Q: What does HSE06//r2SCAN+rVV10 give for the removal of one surface atom as MgF2(g) on OH-terminated MgO(111) (initial bridging hydroxyl density 13.1 nm⁻²) with HF adsorbed at a coverage of 4.4 nm⁻² (0.92 nm² supercell) (remark: not checked against measurements; a rebuilt layer, which a real surface needn't reach; an upper bound)?
A: The removal energy (at the easiest site found, with any ligands taken from the surface) is 7.00 eV.

Task: estimate the r2SCAN+rVV10 result for the removal of one surface atom as AlI3(g) on clean Al(111) surface after uptake of 10.9 I atoms/nm² (0.83 nm² supercell) (remark: not checked against measurements; a rebuilt layer, which a real surface needn't reach; an upper bound).
Answer: removal energy (at the easiest site found, with any ligands taken from the surface) 0.58 eV

Task: estimate the rev-vdW-DF2//r2SCAN+rVV10 result for the removal of one surface atom as CuBr(g) on initially bare Cu(111), after adsorbing 6.1 Br per nm² (0.66 nm² cell) (remark: not checked against measurements; an upper bound).
Answer: removal energy (at the easiest site found, with any ligands taken from the surface) 3.93 eV

Task: estimate the HSE06//r2SCAN+rVV10 result for the removal of one surface atom as GeO(g) on Si0.5Ge0.5(100)-(2×1), with one H on each dimer atom, after adsorbing 3.3 O per nm² (1.23 nm² cell) (remark: not checked against measurements; a rebuilt layer, which a real surface needn't reach; an upper bound; one random arrangement of the alloy).
Answer: removal energy (at the easiest site found, with any ligands taken from the surface) 5.03 eV

Task: estimate the rev-vdW-DF2//r2SCAN+rVV10 result for the removal of one surface atom as H2O(g) on hydroxylated (101) surface of α-cristobalite SiO2, initially with 4.9 single silanol groups nm⁻², after adsorbing 2.5 HCl nm⁻² (1.63 nm² supercell) (remark: not checked against measurements; an upper bound).
Answer: removal energy (at the easiest site found, with any ligands taken from the surface) 0.78 eV

Task: estimate the RPBE//r2SCAN+rVV10 result for the removal of one surface atom as AlF3(g) on initially clean RuAl(110) after adsorption of 16.0 F atoms per nm² (1.00 nm² supercell) (remark: not checked against measurements; a rebuilt layer, which a real surface needn't reach; an upper bound; r2SCAN+rVV10's magnetism here may be an artefact).
Answer: removal energy (at the easiest site found, with any ligands taken from the surface) 1.70 eV

Q: What does rev-vdW-DF2//r2SCAN+rVV10 give for the removal of one surface atom as GaCl3(g) on GaN(0001) surface with 3/4 ML OH and 1/4 ML H2O atop Ga, after substitution of Cl for 8.6 OH per nm² (1.05 nm² supercell) (remark: not checked against measurements; a rebuilt layer, which a real surface needn't reach; an upper bound; the polar slab has an unscreened field; the starting surface has a lower form)?
A: The removal energy (at the easiest site found, with any ligands taken from the surface) is 2.56 eV.

Task: estimate the HSE06//r2SCAN+rVV10 result for the removal of one surface atom as SiI2(g) on I-exchanged Si(100)-(2×1):H (one H per dimer atom) with 6.8 H per nm² converted to I (1.18 nm² supercell) (remark: not checked against measurements; an upper bound).
Answer: removal energy (at the easiest site found, with any ligands taken from the surface) 4.44 eV

Q: What does r2SCAN+rVV10 give for the removal of one surface atom as ZnBr2(g) on initially bare wurtzite ZnO(10-10) with 6.0 × 10¹⁴ O cm⁻² each replaced by 2 Br (1.34 nm² supercell) (remark: not checked against measurements; an upper bound)?
A: The removal energy (at the easiest site found, with any ligands taken from the surface) is 1.54 eV.

Task: estimate the HSE06//r2SCAN+rVV10 result for the removal of one surface atom as GeCl4(g) on HCl/Ge(100) at a coverage of 6.3 HCl per nm², starting from the clean p(2×2) buckled-dimer surface (1.28 nm² supercell) (remark: not checked against measurements; a rebuilt layer, which a real surface needn't reach; an upper bound).
Answer: removal energy (at the easiest site found, with any ligands taken from the surface) 1.66 eV

Task: estimate the rev-vdW-DF2//r2SCAN+rVV10 result for the removal of one surface atom as SO2(g) on 1L MoS2, adsorbed oxygen at an areal density of 5.7 atoms/nm² (1.40 nm² supercell) (remark: not checked against measurements; a rebuilt layer, which a real surface needn't reach; an upper bound).
Answer: removal energy (at the easiest site found, with any ligands taken from the surface) 1.85 eV

Task: estimate the RPBE//r2SCAN+rVV10 result for the removal of one surface atom as HfF4(g) on m-HfO2(-111), clean before modification, with 3.1 O nm⁻² converted to 2 F each (1.31 nm² supercell) (remark: not checked against measurements; an upper bound).
Answer: removal energy (at the easiest site found, with any ligands taken from the surface) 3.22 eV

Q: What does rev-vdW-DF2//r2SCAN+rVV10 give for the removal of one surface atom as TiF4(g) on initially bare rutile-phase TiO2(110) with O replaced by F (2 F per O) at an areal density of 5.2 O nm⁻² (1.15 nm² supercell) (remark: not checked against measurements; an upper bound; sensitive to the slab's thickness)?
A: The removal energy (at the easiest site found, with any ligands taken from the surface) is 3.13 eV.

Q: What does rev-vdW-DF2//r2SCAN+rVV10 give for the removal of one surface atom as AlBr3(g) on initially bare AlN(10-10), after replacing 1.1 N per nm² by 3 Br each (0.93 nm² cell) (remark: not checked against measurements; an upper bound)?
A: The removal energy (at the easiest site found, with any ligands taken from the surface) is 6.59 eV.

Task: estimate the RPBE//r2SCAN+rVV10 result for the removal of one surface atom as H2O(g) on rearranged form of hydroxylated hexagonal La2O3(0001), with OH, after adsorbing 0.8 HF per nm² (1.20 nm² cell) (remark: not checked against measurements; a rebuilt layer, which a real surface needn't reach; an upper bound).
Answer: removal energy (at the easiest site found, with any ligands taken from the surface) 0.75 eV

Q: What does RPBE//r2SCAN+rVV10 give for the removal of one surface atom as H2O(g) on fluorinated (0001)-oriented α-phase Al2O3 with 15.3 bridging F nm⁻², loaded with 2.9 HF nm⁻² (1.37 nm² supercell) (remark: not checked against measurements; a rebuilt layer, which a real surface needn't reach; an upper bound)?
A: The removal energy (at the easiest site found, with any ligands taken from the surface) is 0.92 eV.

Q: What does RPBE//r2SCAN+rVV10 give for the removal of one surface atom as TiBr4(g) on initially bare TiN(100), after adsorbing 8.4 Br per nm² (0.71 nm² cell) (remark: not checked against measurements; an upper bound)?
A: The removal energy (at the easiest site found, with any ligands taken from the surface) is -0.13 eV.

Task: estimate the r2SCAN+rVV10 result for the removal of one surface atom as Pd(g) on clean Pd(110) surface after uptake of 9.3 Cl atoms/nm² (0.86 nm² supercell) (remark: not checked against measurements; a rebuilt layer, which a real surface needn't reach; an upper bound; its electronic state is in doubt; r2SCAN+rVV10's magnetism here may be an artefact).
Answer: removal energy (at the easiest site found, with any ligands taken from the surface) 4.58 eV

Task: estimate the RPBE//r2SCAN+rVV10 result for the removal of one surface atom as RuCl4(g) on clean Ru(0001) surface after uptake of 7.9 Cl atoms/nm² (0.76 nm² supercell) (remark: not checked against measurements; an upper bound).
Answer: removal energy (at the easiest site found, with any ligands taken from the surface) 5.39 eV

Task: estimate the rev-vdW-DF2//r2SCAN+rVV10 result for the removal of one surface atom as H2O(g) on hydroxylated β-Ga2O3(010), with 5.8 terminal OH and 5.8 bridging OH per nm², after adsorbing 1.5 HF per nm² (1.37 nm² cell) (remark: not checked against measurements; an upper bound).
Answer: removal energy (at the easiest site found, with any ligands taken from the surface) 0.93 eV

Q: What does r2SCAN+rVV10 give for the removal of one surface atom as WO2(g) on clean W(110) surface after uptake of 4.7 O atoms/nm² (0.85 nm² supercell) (remark: not checked against measurements; an upper bound)?
A: The removal energy (at the easiest site found, with any ligands taken from the surface) is 10.75 eV.

Task: estimate the HSE06//r2SCAN+rVV10 result for the removal of one surface atom as H2O(g) on initially bare bixbyite Y2O3(111) surface at an adsorbed HF coverage of 9.3 nm⁻² (1.94 nm² supercell) (remark: not checked against measurements; a rebuilt layer, which a real surface needn't reach; an upper bound).
Answer: removal energy (at the easiest site found, with any ligands taken from the surface) 0.73 eV